Calculated properties

LAK on r2SCAN geometries run on a-InGaZnO₄ (low density, 5.24 g/cc), O atom (bonded to 1 In, 1 Ga and 1 Zn; 3.68 Å from the defect) at interstitial H (charge +1; as a hydroxyl; nearest metals Ga at 2.3 Å, Zn at 2.6 Å, In at 2.6 Å, Zn at 3.1 Å and Zn at 3.4 Å) (remark: such values missed their lab check; a learned potential made the glass) finished: ¹⁷O C_Q = 4.35 MHz
ωB97M-V/SMD//B3LYP-D4 run on Si–Si cleavage step in silicon wet etching by aqueous HF/acetic acid (cluster model Si(SiH₃)F₂-SiH₃), 3 further explicit waters, etchant at 1 mol/L, its parts already together, associative path (remark: this method missed its lab check; rough, as its top isn't a saddle; B3LYP-D4 and ωB97M-V disagree, so the saddle may be misplaced) finished: maximum Gibbs energy rise from the reactants or any minimum to a later transition state at 25 °C = 73.0 kJ/mol, common logarithm of the transition-state theory (TST) rate per bond per second with 1 molar pre-associated etchant at 25 °C = 0.0